{"formula": "rhombohedral MnFe3Si4", "sg": "R3", "xc": "r2SCAN meta-GGA", "states at the Fermi level per eV per atom of its element (Mn 3d)": 0.67, "states at the Fermi level per eV per atom of its element (Fe 3d)": 1.04, "states at the Fermi level per eV per atom of its element (Si 3p)": 0.055}
{"formula": "monoclinic Pb4TiO6", "sg": "Cc", "xc": "HSE06 hybrid DFT", "calculated band gap [eV]": 3.31}
{"formula": "monoclinic CdZnTe2", "sg": "Cm", "xc": "r2SCAN+rVV10", "electrons per atom (filled shells, Te 5p)": 5.1, "band centre from the valence band top (filled shells, Te 5p) [eV]": -2.27}
{"formula": "Sc3CoNi", "sg": "Pmmn", "xc": "r2SCAN meta-GGA", "electrons per atom (filled shells, Sc 3d)": 1.9, "band centre from the Fermi level (filled shells, Sc 3d) [eV]": -1.73, "electrons per atom (filled shells, Co 3d)": 7.9, "band centre from the Fermi level (filled shells, Co 3d) [eV]": -1.86, "electrons per atom (filled shells, Ni 3d)": 8.8, "band centre from the Fermi level (filled shells, Ni 3d) [eV]": -2.29}
{"formula": "RaAgAmSe3", "sg": "Cmcm", "xc": "r2SCAN+rVV10", "site moments (Am) [μB]": 6.03}
{"formula": "Ba3Zn2Bi4", "sg": "C2/m", "xc": "r2SCAN+rVV10", "interband ε2 (0.5 eV)": 2.7, "interband ε2 (0.75 eV)": 3.9, "interband ε2 (1 eV)": 3.8, "interband ε2 (1.25 eV)": 3.9, "interband ε2 (1.5 eV)": 5.7, "interband ε2 (2 eV)": 16}
{"formula": "orthorhombic PdRhIrS4", "sg": "Imma", "xc": "r2SCAN meta-GGA", "elastic constant (C11) [GPa]": 161, "elastic constant (C12) [GPa]": 106, "elastic constant (C13) [GPa]": 123, "elastic constant (C22) [GPa]": 184, "elastic constant (C23) [GPa]": 123, "elastic constant (C33) [GPa]": 127}
{"formula": "tetragonal Ni6SnSe2", "sg": "I4mm", "xc": "r2SCAN meta-GGA", "log moment slope with log volume": 9.77, "hydrostatic bulk modulus [GPa]": 129}
{"formula": "monoclinic VNi2Ir8", "sg": "C2/m", "xc": "r2SCAN meta-GGA", "mean Bader charge (V) [e]": 1.38, "mean Bader charge (Ni) [e]": 0.28, "mean Bader charge (Ir) [e]": -0.24}
{"formula": "triclinic C14H26CdN2O12", "sg": "P-1", "xc": "r2SCAN+rVV10", "bulk modulus [GPa]": 18}
{"formula": "hexagonal LaIr2Zn3", "sg": "P6/mmm", "xc": "r2SCAN meta-GGA", "mean Bader basin volume (La) [Å³]": 20.8, "mean Bader basin volume (Ir) [Å³]": 21.8, "mean Bader basin volume (Zn) [Å³]": 13.9}
{"formula": "tetragonal Sr4MnF10", "sg": "I4/m", "xc": "r2SCAN+U", "elastic constant (C16) [GPa]": 7.9}
{"formula": "cubic MgCu", "sg": "Pm-3m", "xc": "r2SCAN meta-GGA", "unscreened plasma energy of free electrons [eV]": 8.67, "lowest plasmon [eV]": 12.03, "plasmonic quality −ε1/ε2 at 633 nm": 0.76, "sunlight absorbed by an opaque piece [%]": 18, "daylight through a 10 nm film [%]": 21, "mean interband ε2 from 800 to 2500 nm": 16}
{"formula": "monoclinic IrAg2Ga8", "sg": "C2/m", "xc": "r2SCAN meta-GGA", "colour CIELAB (L*)": 85, "colour CIELAB (a*)": -1, "colour CIELAB (b*)": 1, "colour CIELAB (C*)": 1}
{"formula": "MnTiO4", "sg": "I-4m2", "xc": "HSE06 hybrid DFT", "calculated least direct gap [eV]": 1.84}
{"formula": "monoclinic TlBa4Bi3O12", "sg": "C2/m", "xc": "r2SCAN meta-GGA", "wavelength (dip in reflectance) [nm]": 610, "reflectance (dip in reflectance) [%]": 11}
{"formula": "monoclinic Ca3RuC4", "sg": "C2/m", "xc": "r2SCAN meta-GGA", "shear modulus [GPa]": 30.4, "Young's modulus [GPa]": 80.3, "Poisson ratio": 0.32, "density [g/cm³]": 3.52, "hydrostatic bulk modulus [GPa]": 72.5, "universal anisotropy index": 5.4}
{"formula": "triclinic C13H12ClNO", "sg": "P-1", "xc": "r2SCAN+rVV10", "distance to the next valence band [eV]": 0.01}
{"formula": "hexagonal Mn3Ni", "sg": "P6_3/mmc", "xc": "r2SCAN meta-GGA", "net moment [μB per atom]": 0.89}
{"formula": "orthorhombic Fr2CuMnS4", "sg": "Fddd", "xc": "r2SCAN+rVV10", "field gradient Vzz (Mn) [×10²¹ V/m²]": 0.34, "field gradient's asymmetry (Mn)": 0.20, "quadrupole coupling size (Mn) [MHz]": 2.73, "highest NQR line (Mn) [MHz]": 0.814, "field gradient Vzz (S) [×10²¹ V/m²]": -6.80, "field gradient's asymmetry (S)": 0.91}
{"formula": "rhombohedral Rb3Ce3ZrSe8", "sg": "R-3m", "xc": "r2SCAN+rVV10", "mean Bader charge (Rb) [e]": 0.80, "mean Bader charge (Ce) [e]": 1.81, "mean Bader charge (Zr) [e]": 2.09, "mean Bader charge (Se) [e]": -1.24}
{"formula": "Ce5Sn3", "sg": "I4/mcm", "xc": "r2SCAN meta-GGA", "nearest neighbours (Ce–Ce) [Å]": 3.11, "nearest neighbours (Sn–Sn) [Å]": 3.11, "nearest neighbours (Ce–Sn) [Å]": 3.26}
{"formula": "cubic MnCoIrSi", "sg": "F-43m", "xc": "r2SCAN meta-GGA", "calculated band gap with spin-orbit coupling [eV]": 0.00}
{"formula": "cubic NiCuGaAl", "sg": "F-43m", "xc": "r2SCAN meta-GGA", "electrons per atom (filled shells, Ga 4p)": 2.6, "band centre from the Fermi level (filled shells, Ga 4p) [eV]": -4.68, "electrons per atom (filled shells, Al 3p)": 2.4, "band centre from the Fermi level (filled shells, Al 3p) [eV]": -4.89}